{"formula": "ilmenite-type TiNiO₃", "xc": "hybrid DFT (HSE06)", "computed band gap [eV]": 4.02}
{"formula": "VMo₂TaSe₈ (vanadium molybdenum tantalum selenide)", "sg": "P3m1, #156", "xc": "SCAN", "computed band gap [eV]": 0.00}
{"formula": "Nb2MoIr", "sg": "P4/mmm", "xc": "DFT (r2SCAN)", "computed band gap [eV]": 0.00}
{"formula": "InGeTe₃", "sg": "P3̄1m, #162", "xc": "AK13", "computed band gap [eV]": 1.16}
{"formula": "RbZn4P3", "sg": "R-3m", "case": "on the lattice of KZn4P3", "xc": "DFT (PBEsol)", "computed band gap [eV]": 0.19}
{"formula": "C₇H₃ClN₂O₂", "sg": "P1̄, #2", "case": "under 1.5 GPa", "xc": "DFT (LDA)", "computed band gap [eV]": 2.43}
{"formula": "intermetallic Co₂CuIn₂", "sg": "I4/mmm, #139", "case": "+2.4% [100] uniaxial strain", "xc": "DFT (r2SCAN)", "computed band gap [eV]": 0.00}
{"formula": "Ti2VRuN4", "sg": "P-6m2", "case": "on the lattice of Ti2ZrRuN4", "xc": "HSE03", "computed band gap [eV]": 0.00}
{"formula": "Hf₂TiVO₈ (hafnium titanium vanadium oxide)", "sg": "Immm, #71", "xc": "hybrid DFT (HSE06)", "computed band gap [eV]": 2.86}
{"formula": "intermetallic HfZnGa₂", "sg": "P4/mmm, #123", "xc": "hybrid DFT (HSE06)", "computed band gap [eV]": 0.00}
{"formula": "In₂GaSb₃ (indium gallium antimonide)", "sg": "C2/m, #12", "case": "C2/m site ordering", "xc": "rev-vdW-DF2", "computed band gap [eV]": 0.00}
{"formula": "CO₂-I", "case": "under uniaxial strain of +3% in the [110] direction, other dimensions fixed", "xc": "DSH", "computed band gap [eV]": 12.35}